Task: estimate the DFT (r2SCAN) result for the point defect V_W^0 in orthorhombic HfSiW [Pnma, orthorhombic] (24-atom supercell).
Answer: mean outward shift of the defect site's first shell of neighbours -0.058 Å and largest shift of a host atom 0.140 Å

Task: estimate the SG4 result for the point defect Pd_Ge in thortveitite-type Ge2O7Sc2 (1 out of 6) (remark: doubtful: it includes the strain energy of another functional's geometry).
Answer: substitution energy 6.0 eV

Task: estimate the LAK result for tetragonal Ir4Mn [I4/m, tetragonal] (remark: not the ground state).
Answer: net moment 0.7 μB/atom

Task: estimate the HSE12 result for Ga5Al2As2Sb5 [P1].
Answer: calculated widest gap near the Fermi level 1.083 eV and calculated gap between filled and empty levels 1.083 eV

Task: estimate the HSE03 result for monoclinic AlLu2O6Sc [C2/m, monoclinic].
Answer: calculated widest gap near the Fermi level 5.289 eV and calculated gap between filled and empty levels 5.289 eV

Task: estimate the optB88-vdW result for a (110)-oriented surface of tetragonal AuPt2 [I4/mmm, tetragonal] (slab thickness = 7.9 Å).
Answer: calculated band gap 0.0 eV

Q: What does hybrid DFT (HSE06) give for the point defect Cd_Mg (next to 4 Ir, 4 Mg and 3 Si) in trigonal Ir2Mg3Si2Zn [P3m1, trigonal] (1 out of 12) (remark: doubtful: it includes the strain energy of another functional's geometry)?
A: The substitution energy is 0.6 eV.

Q: What does DFT-PBEsol give for a (100)-oriented surface of tetragonal InLu2Ni2 [P4/mbm, tetragonal] (slab thickness = 10.8 Å) (remark: doubtful)?
A: The density of states within about 0.2 eV of the Fermi level is 0.663 states/eV per atom.

Task: estimate the B1WC result for K4AgAuP2 [C2/m].
Answer: calculated widest gap near the Fermi level 1.778 eV and calculated gap between filled and empty levels 1.778 eV

Q: What does r2SCAN+D3(BJ) give for a 2D sheet of monoclinic Se4TeV [C2/m, monoclinic] (4 ML)?
A: The density of states within about 0.2 eV of the Fermi level is 0.218 states/eV per atom, the spin polarisation near the Fermi level is 51.32 % and the largest spin moment on one atom is 1.548 μB.

Q: What does hybrid DFT (HSE06) give for Ir2NiO6 [P42/mnm]?
A: The density of states within about 0.4 eV of the Fermi level is 0.264 states/eV per atom, the spin polarisation near the Fermi level is 44.51 % and the largest spin moment on one atom is 1.679 μB.

Q: What does AM05 give for the (11-20) surface of Hg2Zn3Se3Te2 [R3m] (6.3 Å film)?
A: The electron affinity is 3.6 eV.

Q: What does HISS give for a (110)-oriented surface of tetragonal GaPdY2 [P4/mmm, tetragonal] (slab thickness = 7.4 Å)?
A: The calculated band gap is 0.0 eV.

Task: estimate the DFT (r2SCAN) result for the point defect B_N in tetragonal MnN [I4/mmm, tetragonal] (1 out of 16).
Answer: density of states within about 0.4 eV of the Fermi level 0.310 states/eV per atom, spin polarisation near the Fermi level -4.80 %, net spin moment of the cell 1.061 μB and largest spin moment on one atom 3.525 μB

Task: estimate the hybrid DFT (HSE06) result for a (100)-oriented surface of tetragonal Cd5S2Se3 [I-4m2, tetragonal] (slab thickness = 6.3 Å).
Answer: calculated band gap 2.4 eV

Task: estimate the vdW-DF2 result for the point defect V_S^0 (next to 1 Mo and 2 Sn) in a sheet of MoS6SnW (27-atom supercell) (remark: doubtful).
Answer: work function 5.5 eV

Task: estimate the BEEF-vdW result for the point defect Mo_Al^0 in tetragonal AlMoNi6 [P4/mmm, tetragonal] (supercell size: 32 atoms, reference: pure elements) (remark: doubtful: it includes the strain energy of another functional's geometry).
Answer: defect formation energy 3.0 eV

Q: What does DFT (LDA) give for a 2D sheet of monoclinic S5SeTe2Zr4 [Pm, monoclinic] (layer count 1)?
A: The density of states within about 0.2 eV of the Fermi level is 0.172 states/eV per atom.

Q: What does DFT (r2SCAN) give for PtIn5 [I4/mcm]?
A: The volume is 23 Å³/atom.

Task: estimate the r2SCAN+SOC result for Hf substituting for Zr (site 1 of 2) in Ti2Zr2MoC5 [R3m] (1 in 8).
Answer: density of states within about 0.4 eV of the Fermi level 0.242 states/eV per atom

Task: estimate the DFT (r2SCAN) result for a (010)-oriented surface of orthorhombic Hg2S2Te3Zn3 [Imm2, orthorhombic] (slab thickness = 6.4 Å).
Answer: surface energy 0.3 J/m2

Task: estimate the CAM-B3LYP result for rhombohedral Hf3S5Te [R3, rhombohedral].
Answer: calculated band gap 4.1 eV

Q: What does DFT-PBEsol give for hexagonal HfN3NbZr [P-6m2, hexagonal]?
A: The density of states within about 0.4 eV of the Fermi level is 0.254 states/eV per atom.

Task: estimate the rev-vdW-DF2 result for the point defect Bi_Sn in trigonal CoSn2Ta6 [P31m, trigonal] (1 out of 6).
Answer: density of states within about 0.4 eV of the Fermi level 0.672 states/eV per atom